Calculated properties

At the r2SCAN level, one N atom replacing one O atom in amorphous In-Ga oxide (In:Ga atomic ratio 3:1) (O site with d(O–Ga) = 1.91 Å and d(O–In) = 2.20, 2.21, 2.33 Å in the defect-free cell) (remark: a learned potential made the glass; not checked against measurements, and a related check on crystals missed; a single hole may be bound too weakly; one site in one model) shows a correlation energy U including structural relaxation of -0.68 eV.
According to harmonic transition-state theory on r²SCAN+rVV10//rev-vdW-DF2, the CHCO* fragmentation step giving CH* + CO* on an Ru(10-15) slab (remark: the same calculation in rev-vdW-DF2 missed its lab check on barriers) has a 200 °C forward rate constant, log10(k/s⁻¹) of 6.6, a 300 °C forward rate constant, log10(k/s⁻¹) of 7.8, a 400 °C forward rate constant, log10(k/s⁻¹) of 8.7 and a log10 of the reverse rate coefficient in s⁻¹ per surface site at 300 °C, for unit coverages of the reacting species of -0.3.
According to RPBE on rescaled r²SCAN geometries, a freestanding 0.61 nm (111) film of cobalt disilicide (Fm-3m, #225) (6-atomic-layer slab, both surfaces Si-terminated, unrelaxed spacing of 0.77 Å to the subsurface Co layer, ordered Cl adlayer (8.2 atoms/nm²) on the top surface, T = 300 K, transport along [1-21]) (remark: not checked against measurements) has a ballistic electrical conductance per unit transverse length of 4.24 G₀/nm, a ballistic electrical conductance divided by cross-section area of 0.528 ×10¹⁵ S/m², a ratio of ballistic conductance per cross-sectional area to that of the bulk of 0.662, a conductivity ratio σ/σ_bulk assuming equal, constant relaxation times of 0.659 and a G_bal/G_bal,clean along the same crystal direction of 0.524.
At the LDA level, tetragonal (P42/nmc) ZrO2 co-doped with 6.25 at.% La and 6.25 at.% Nb (cation basis) (relaxed lattice parameters and positions (zero stress), one Zr28La2Nb2O64 SQS, no configurational averaging) (remark: not checked against measurements) shows a calculated Eg (counting any defect levels) of 3.29 eV.
According to r²SCAN ΔSCF, an In atom (with a share of the trapped electrons; neighbours O at 2.11, 2.12 and 2.21 Å; nearest metal Zn at 2.66 Å; 4.05 Å from the defect) at interstitial H (charge -1; as a hydroxyl; nearest metals Zn at 2.5 Å, Zn at 2.6 Å, In at 2.6 Å, In at 2.8 Å and Ga at 2.8 Å) in In-Ga-Zn oxide (amorphous, 2:1:1 metal atomic ratio) (remark: not checked against measurements; a learned potential made the glass; metals trap two of the electrons, and in HSE06 such forms are almost never as stable as charge +1; includes a lasting rearrangement of the glass; without the cell's charged background, about 0.2 eV higher per unit of positive charge) has an In 3d chemical shift in binding energy, referenced to the average of all In sites in the defect-free film of -0.17 eV.
At the r²SCAN with HSE06 band edges level, an antimony atom occupying a silicon lattice site in α-silicon nitride (P31c, #159) (substitutional on Wyckoff letter c (multiplicity 6), nitrogen coordination number 4, mean neighbour distance 1.74 Å) (remark: a further charge may be stable; this method missed its lab check) shows a most positive thermodynamically stable charge state of 1 e.
At the binary-encounter-Bethe (BEB) theory on Hartree-Fock orbitals with an ωB97M-V threshold level, gaseous AlH3(CO) (name: carbonyltrihydridoaluminium) (remark: not checked against measurements) shows a σ_max (total electron-impact ionization) of 7.02 Å² and an incident electron energy at maximum ionization cross section of 66 eV.
According to r²SCAN+rVV10, the reaction Si-O + HF → Si-F + H-O of one molecule with one Si-O bond in low-density a-SiO2 (in the product structure for one 1.61 Å bond of the attacked SiO4 unit, selected for low transition-state energy, the leaving O bridging 2 Si at an angle of 125°) (remark: the glass is a bond-switching model) has a leaving-group distance d(Si–O_lg) at the attacked Si of 2.94 Å, a separation between the Si under attack and the incoming molecule's F of 1.58 Å, a d(F_molecule–H_transferred) of 2.23 Å and an interatomic distance between the departing O and the migrating H of 0.97 Å.